Simulation summary

At the r2SCAN+rVV10 level, ScIBr2 (C2/m) shows a magnetization M of 0.00 μ_B/atom.

According to r²SCAN, B2 ScCu (Pm3̄m) has an average vacancy-set energy of 1.55 eV.

At the r2SCAN+rVV10 level, BaCuTe2 (P21/c) shows a theoretical density of 6.45 g/cm^3, a decomposition energy ΔEd (compound minus competing phases) of 74 meV/atom, a cohesion energy of 3.86 eV per atom and a D(EF) of 0.11 per eV per atom.

At the r²SCAN level, monoclinic Y₈C₅ (C2/m) (face: (0 1 0)) shows a (010) surface energy (lowest-energy termination) of 1.22 J/m².

At the r²SCAN level, a neutral vacant Ag site in monoclinic AgMgGaTe₃ (Cm) (Ag-rich conditions) shows an E_form of 0.47 eV.

According to the study of doping limits (r2SCAN, against HSE06's band edges), orthorhombic ordered Mg₀.₅Hg₀.₅Se (Pmn2₁) has an E_CBM − E_pin for n-type doping of -0.43 eV and a p-type doping limit above the VBM of 0.10 eV.

At the HSE06 level, monoclinic Rb₂Ba₃I₈ (C2/m) shows a computed minimum direct band gap of 5.00 eV.

At the RPBE level, tetragonal Ta₃W₄ (I4/mmm) (slab: large) (remark: −1.94 eV on another face) shows a N adsorption energy (RPBE) of -2.17 eV.

At the RPBE level, Ti6N5 (C2/m) shows an O adsorption energy (RPBE) of -2.072 eV.

According to r2SCAN+U, CaMnZr2O6 (R3) has a shear modulus μ of 60 GPa and an elastic modulus of 158 GPa.

At the r²SCAN level, Mg4Al6O12Se (I-43m) shows a theoretical density of 2.77 g/cm^3, a decomposition energy ΔEd (compound minus competing phases) of 36 meV/atom and a cohesion energy of 5.89 eV per atom.

At the PBEsol level, LaCu3Ru4O12 (Im-3) (remark: with most of the surface rearranged) shows an average surface energy of the equilibrium crystal shape of 1.389 J/m², a flatness of the Wulff construction of 1, a crystal elongation from the Wulff construction of 1, a particle sphericity from the Wulff construction of 0.96 and a nanoparticle formation energy (size 5 nm) of -1.125 eV per atom.

At the r²SCAN level, Y3AlN (Pm-3m) shows a theoretical density of 4.71 g/cm^3, a decomposition energy ΔEd (compound minus competing phases) of -74 meV/atom, a cohesion energy of 5.21 eV per atom and a D(EF) of 0.40 per eV per atom.

At the r²SCAN level, the (101̄3) surface of trigonal TiNbC (P3m1) shows a surface energy γ of 2.30 J/m².

At the r²SCAN level, orthorhombic NbNiB₃ (Cmcm) shows a crystal elongation from the Wulff construction of 1.07, a flatness of the Wulff construction of 1.1, an average surface energy of the equilibrium crystal shape of 1.908 J/m², a nanoparticle formation energy (size 5 nm) of -0.401 eV per atom and a particle sphericity from the Wulff construction of 0.90.

According to r²SCAN, Sc2Zr2N3 (C2/m) has a K0 of 179 GPa.

According to r²SCAN, triclinic MnGa₁₄AlO₂₄ (P1) (remark: the magnetic order is undecided) has a magnetization M of 0.10 μ_B/atom.

According to PBEsol, monoclinic Zr₄Ta₂C₅ (C2/m) has a K0 of 227 GPa.

At the r²SCAN level, the (0001) surface of rhombohedral Pt₃B₂ (R3̄c) shows a WF of 5.18 eV.

According to r²SCAN, hexagonal TiMn₂GaC₂ (P6₃/mmc) has a highest magnetic moment on any atom of 2.25 μ_B, a saturation magnetisation μ_0M_s of 0.00 T, an absolute spin polarisation at the Fermi level of 0.00 % and an energy by which FM order is favored over the best competing order of -34 meV per magnetic atom.

At the r²SCAN level, the (100) surface of CeRuRh (Imma) shows a WF of 3.33 eV.

According to G0W0 from r2SCAN, before the exciton, triclinic Y₂SiO₄(CO₃) (P1̄) has a computed Eg (G0W0, no excitonic correction) of 8.14 eV.

According to HSE06, Sb2TeS5 (P21/m) has a computed bandgap of 2.24 eV.

According to r²SCAN, the (211) surface of tetragonal LaZn₁₁ (I4₁/amd) has a surface energy γ of 1.18 J/m².